| crystal | symmetry | case | method | remark | result |
|---|---|---|---|---|---|
| α-aluminum fluoride | - | argon interstitial (Ar_i) | HSE | a lower state may be missing; a further charge may be stable; this method missed its lab check | lowest stable charge state 0.00 e |
| cubic boron nitride | - | beryllium substituting for boron neighboring carbon substituting for nitrogen (Be_B–C_N), charge 0, atom: B with 1 C at 1.55 Å and 3 N at 1.55 to 1.61 Å, 1.5 Å from the defect | r2SCAN ΔSCF | such values missed their lab check, which had only other elements | B 1s core-level shift relative to the perfect crystal -0.84 eV; initial-state contribution to the B 1s core-level shift relative to the perfect crystal -0.64 eV; final-state relaxation contribution to the B 1s BE shift from the perfect-lattice value -0.20 eV |
| titanium dioxide | I41/amd | anatase structure, in tension along [001], other stresses relaxed | r²SCAN | - | lateral strain ε_lat parallel to [100] at 1% axial extension -0.3 %; lateral strain ε_lat parallel to [100] at 2.5% axial extension -0.7 %; lateral strain ε_lat parallel to [100] at 5% axial extension -1.5 %; lateral strain ε_lat parallel to [100] at 7.5% axial extension -2.3 %; lateral strain ε_lat parallel to [100] at 10% axial extension -3.0 %; lateral strain ε_lat parallel to [100] at 12.5% axial extension -3.7 % |
| amorphous 5:1:3 indium-gallium-zinc oxide | - | In atom (bonded to 5 O; 2.36 Å from the defect) at an O vacancy (charge +2; the missing O was bonded to 2 In and 2 Zn; nearest metals Zn at 1.8 Å, Zn at 2.0 Å, In at 2.4 Å, In at 2.4 Å and Ga at 3.1 Å) | r²SCAN | not checked against measurements; a learned potential made the glass; includes a lasting rearrangement of the glass; without the cell's charged background, about 0.2 eV higher per unit of positive charge; with the core hole its sign may differ | In 1s binding energy shift in the initial-state approximation, relative to the In mean in the pristine film 0.26 eV; initial-state chemical shift of the In 1s XPS binding energy from the same atom's defect-free value -0.06 eV |